DFT results

Formula & Space group & System & Method & Bader charge of Ge (ground state) [e] \\
\hline
cubic Y2O3 & Ia-3 & Ge on Y's site next to a vacancy of O, charge -3, on the Y site with 6 O at 2.25 to 2.33 Å, atom: Ge with 1 O at 1.94 Å and 2 Y at 2.81 to 2.88 Å, part of the defect & DFT (r2SCAN) & -0.98 \\